{"formula": "vacancy-ordered double perovskite SnRb2Br6", "xc": "r²SCAN+rVV10", "band centre from the valence band top (filled shells, Br 4p) [eV]": -1.36}
{"formula": "BaSbTe3", "sg": "#19", "xc": "r²SCAN+rVV10", "band centre from the valence band top (filled shells, Te 5s) [eV]": -10.69, "electrons per atom (filled shells, Te 5p)": 4.6, "band centre from the valence band top (filled shells, Te 5p) [eV]": -2.14}
{"formula": "UFeCl6", "sg": "#12", "xc": "r²SCAN+U+rVV10", "band centre from the valence band top (filled shells, Cl 3p) [eV]": -3.16}
{"formula": "SnMn2S6", "sg": "#12", "xc": "r²SCAN+rVV10", "band centre from the valence band top (filled shells, S 3p) [eV]": -2.92}